Simulation summary

Formula, Case, Theory, Remark, Result
V_O defect in the TiN(001)–m-ZrO2(010)–TiN(001) sandwich, "in m-ZrO2, 9.9 Å from the outermost atomic plane of the electrode at interface 2, coordinated by 3 Zr, 9.2×10¹³ cm⁻²", HSE06, one site in one model, "q at EF of the electrode 0.00 e; number of electrons donated to the metal gate by the defect, Bader partitioning 0.00; shortest distance across the vacancy, Zr-Zr 3.38 Å"
H interstitial in an Pt(111)/amorphous HfO2/Pt(111) stack, "interface 1, 8.9 Å from the electrode's outer plane, in the amorphous HfO2 film, 9.9×10¹³ /cm²", LAK, one site in one model; run without spin, "q at EF of the electrode 1 e; number of electrons donated to the metal gate by the defect, Bader partitioning 0.46; Q_Bader(H) 0.58 e"
an O vacancy in a stack of orthorhombic Hf0.5Zr0.5O2 between W(001) electrodes, "6.8 Å from the electrode's outer plane at interface 1, in the orthorhombic Hf0.5Zr0.5O2, at a site bonded to 2 Hf + 1 Zr, 7.5×10¹³ per cm²", r2SCAN, one site in one model; another charge is nearly as low, "q at EF of the electrode 0.00 e; number of electrons donated to the metal gate by the defect, Bader partitioning 0.01; distance between the closest Hf and Zr atoms across the vacancy 3.52 Å"
oxygen vacancy in TaN(001)/a-Al2O3/TaN(001) stack with 4.8 extra O atoms per nm², "interface #2, 5.7 Å from the electrode's outermost atomic layer, in amorphous Al2O3, CN = 3 (Al), 8.0×10¹³/cm²", HSE06, one site in one model, "q at EF of the electrode 0.00 e; shortest distance across the vacancy, Al-Al 2.70 Å"
interstitial oxygen in a stack of amorphous HfO2 sandwiched between TiN(001) electrodes with 5.2 more O atoms per nm², "interface 2, 9.4 Å from the electrode's outer plane, in the amorphous HfO2 film, 8.6×10¹³ /cm²", r2SCAN, one site in one model, "q at EF of the electrode -2 e; number of electrons donated to the metal gate by the defect, Bader partitioning -0.62; Q_Bader(O) -1.33 e; d(O–Hf), shortest bond of the O atom 2.12 Å"
V_O defect in a stack of a-SiO2 sandwiched between Pt(111) electrodes, "interface #1, 5.8 Å from the electrode's outermost atomic layer, in amorphous SiO2, CN = 2 (Si), 9.9×10¹³/cm²", HSE06, one site in one model; run without spin, "q at EF of the electrode 0.00 e; number of electrons donated to the metal gate by the defect, Bader partitioning 0.00; shortest distance across the vacancy, Si-Si 2.46 Å"
"interstitial H in the stack Ru(0001)/amorphous SiO2/Ru(0001), with 1.1 additional O/nm²", "interface 1, 9.7 Å from the electrode's outer plane, in the amorphous SiO2 film, 10.5×10¹³ /cm²", LAK, one site in one model, "q at EF of the electrode 1 e; number of electrons donated to the metal gate by the defect, Bader partitioning 0.54; Q_Bader(H) 0.68 e"
an O vacancy in a stack of amorphous Al2O3 between TiN(001) electrodes, "6.8 Å from the electrode's outer plane at interface 2, in the amorphous Al2O3, at a site bonded to 3 Al, 8.6×10¹³ per cm²", r2SCAN, one site in one model, "q at EF of the electrode 0.00 e; number of electrons donated to the metal gate by the defect, Bader partitioning 0.00; shortest distance across the vacancy, Al-Al 2.49 Å"
an O vacancy in a stack of amorphous SiO2 between W(110) electrodes with 1.8 more O per nm², "7.5 Å from the electrode's outer plane at interface 1, in the amorphous SiO2, at a site bonded to 2 Si, 8.8×10¹³ per cm²", r2SCAN, one site in one model, "q at EF of the electrode 0.00 e; number of electrons donated to the metal gate by the defect, Bader partitioning 0.15; shortest distance across the vacancy, Si-Si 2.42 Å"
an O vacancy in a stack of amorphous HfO2 between Ru(0001) electrodes, "7.5 Å from the electrode's outer plane at interface 1, in the amorphous HfO2, at a site bonded to 3 Hf, 10.5×10¹³ per cm²", HSE06, one site in one model; the defect moves or rebonds away from this site; run without spin, "q at EF of the electrode 2 e; number of electrons donated to the metal gate by the defect, Bader partitioning 0.75; shortest distance across the vacancy, Hf-Hf 3.61 Å"
interstitial hydrogen in an a-Ta2O5 stack contacted on both sides by TiN(001) electrodes, "interface 1, 5.7 Å from the electrode's outer plane, in the amorphous Ta2O5 film, 8.6×10¹³ /cm²", HSE06, one site in one model, "q at EF of the electrode -1 e; number of electrons donated to the metal gate by the defect, Bader partitioning -0.28; d(H–Ta), shortest bond of the H atom 1.92 Å; Q_Bader(H) -0.40 e"
interstitial H in a stack of amorphous ZrO2 between Pt(111) electrodes, "7.8 Å from the electrode's outer plane at interface 2, in the amorphous ZrO2, 9.9×10¹³ per cm²", LAK, one site in one model; run without spin, "q at EF of the electrode 1 e; number of electrons donated to the metal gate by the defect, Bader partitioning 0.41; Q_Bader(H) 0.61 e"